DFT results

Calculations on C16H14F2O3S (space group P1, triclinic) with r2SCAN+rVV10 shifted to the HSE06 gap yield a real part of the refractive index at 589 nm with the electric field 33° off the b axis of 1.72, a refractive index at 589 nm at 51° to the c axis of 1.80 and a refractive index at 589 nm at 41° to the c axis of 1.84.

Calculations on Cs3CrF7 (space group Pbam, orthorhombic) with r2SCAN+U shifted to the HSE06 gap yield an index of refraction for a-polarized light (589 nm) of 1.58, a refractive index along the b axis at 589 nm of 1.58 and a refractive index n_c at 589 nm of 1.59.

Calculations on CsRbSnTe3 (space group P-1, triclinic) with r2SCAN+rVV10 shifted to the HSE06 gap yield an index of refraction at 589 nm along a principal axis tilted 33° from a of 2.68, a real part of the refractive index at 589 nm with the electric field 34° off the b axis of 2.73 and a refractive index at 589 nm at 50° to the c axis of 2.93.

With r2SCAN shifted to the HSE06 gap, we obtain for Zn2SeS (space group P3m1, trigonal) a refractive index perpendicular to the c axis at 589 nm of 2.48 and a refractive index n_c at 589 nm of 2.50.

Calculations on K2LiVO4 (space group C2/m) with r2SCAN shifted to the HSE06 gap yield a refractive index along the b axis at 589 nm of 1.78, an index of refraction at 589 nm along a principal axis tilted 15° from a of 1.78 and a refractive index at 589 nm at 15° to the c axis of 1.80.

With r2SCAN shifted to the HSE06 gap, we obtain for BaAl2Sb2O7 (space group R32, rhombohedral) a refractive index perpendicular to the c axis at 589 nm of 1.89 and a refractive index n_c at 589 nm of 1.79.

Calculations on RbBaAsSe4 (space group P21/m) with r2SCAN+rVV10 shifted to the HSE06 gap yield a refractive index at 589 nm at 47° to the c axis of 2.42, an index of refraction at 589 nm along a principal axis tilted 28° from a of 2.48 and a refractive index along the b axis at 589 nm of 2.62.

With r2SCAN+rVV10 shifted to the HSE06 gap, we obtain for Rb2TbErSe4 (space group P2/m) a refractive index along c* at a wavelength of 589 nm of 2.32, a refractive index along the b axis at 589 nm of 2.46 and an index of refraction for a-polarized light (589 nm) of 2.46.